| formula | symmetry | system | functional | result |
|---|---|---|---|---|
| cubic magnesium cobalt sulfide | Fd-3m | neutral sulfur monovacancy (VS) | r2SCAN | change of the net moment by a vacancy 0.00 μB |
| hexagonal Mg2CdAs2 | P63mc | - | HSE06 | calculated least direct gap 0.84 eV; calculated band gap with spin-orbit coupling 0.73 eV |
| triclinic Sr16Ca7AlVW7O48 | P1 | - | r2SCANh | formation energy -3.0 eV per atom |
| hexagonal V2W4B2C5 | P-6m2 | - | r2SCAN | volume 10 Å³ per atom |
| C4N4S3 | Pbcn | - | r2SCAN+rVV10 | shear modulus 8 GPa; Young's modulus 21 GPa |
| triclinic Cs6Ta5NbBrF35 | P1 | - | derived from HSE06, and from the study of self-trapping (r2SCAN+rVV10, with the carrier's self-interaction removed) | calculated band gap less the depth of the self-trapped hole's level 1.17 eV |
| cubic ThTaN3 | - | - | r2SCAN | shear modulus 151 GPa; Young's modulus 379 GPa |
| orthorhombic BeGa2O4 | Pnma | - | r2SCAN+rVV10 | formation energy -2.4 eV per atom |